First-principles data

We ran r²SCAN+rVV10 with HSE06 band edges on HfSe2 on GaSe and found that its conduction band offset Ec(HfSe2) − Ec(GaSe) is -1.37 eV.
We ran r²SCAN on Sc3MnC4 (No. 71) and found that its rigidity modulus is 133 GPa and its modulus of elasticity is 315 GPa.
We ran r²SCAN+rVV10 with HSE06 band edges on a film of Ag(111) on CoSb3(110), fit 2 (remark: this method failed a lab check: a barrier's change between two metals on one substrate) and found that its electron injection barrier is 0.723 eV and its hole injection barrier is 0.0712 eV.
We ran r²SCAN+rVV10 on Sb2Te2Se(0001) deposited on CdF2(111) and found that its ideal work of separation (W_sep) is 0.338 J/m², its smallest cross-interface atomic separation is 3.00 Å and its interface dipole is -0.683 eV.
We ran r²SCAN+rVV10 on ML PdSe2 supported on Pt(111) (remark: the sheet didn't stay whole) and found that its work of adhesion W_adh for rigid separation is 1.75 J/m², its interfacial separation d_int is 2.20 Å, its WF of the contact is 5.85 eV and its ΔE_vac on adding the sheet is -0.755 eV.
We ran r²SCAN+rVV10 on 1L-ZrS2/1L-MoTe2 (remark: unreliable, as it has next to no gap) and found that its interlayer binding energy is 15.8 meV/Å^2, its interface spacing is 3.57 Å and its interface dipole is 0.242 eV.
We ran r²SCAN+rVV10 with HSE06 band edges on AgIn5Se8(001) on top of InP(100) and found that its valence band offset Ev(AgIn5Se8) − Ev(InP) is -1.33 eV and its conduction band offset Ec(AgIn5Se8) − Ec(InP) is -1.53 eV.
We ran r²SCAN on gadolinium orthovanadate (No. 141) and found that its rigidity modulus is 49 GPa and its modulus of elasticity is 130 GPa.